Calculated properties

Crystal, Space group, Case, Theory, Remark, Result
LiSi2N3, Cmc21, "Li-site Pr (PrLi), under the most favorable growth conditions for the defect", r2SCAN with HSE06 band edges, -, "E_f(q = +2, E_F = E_VBM) -2.93 eV; E_f(q = +1, E_F = E_VBM) 0.99 eV; E_f(q = 0, E_F = E_VBM) 5.68 eV; E_f(q = -1, E_F = E_VBM) 10.96 eV; E_f(q = -2, E_F = E_VBM) 16.42 eV"
BiAgCa, P63mc, Ag vacancy (VAg), r2SCAN+rVV10 with HSE06 band edges, "Its formation energy is below zero at every Fermi level, so either the crystal takes up this defect in bulk, or a competing phase that would limit it isn't listed", (0/-1) charge transition level above the VBM 0.00 eV; (0/-1) charge transition level below the CBM 0.12 eV